Simulation summary

* Sn5S6 [C2/m], (010) surface, 11.2 Å film: HSE mean NN distance 2.557 Å, slab thickness between the outermost nuclei 9.487 Å, shortest interatomic distance d_min 2.414 Å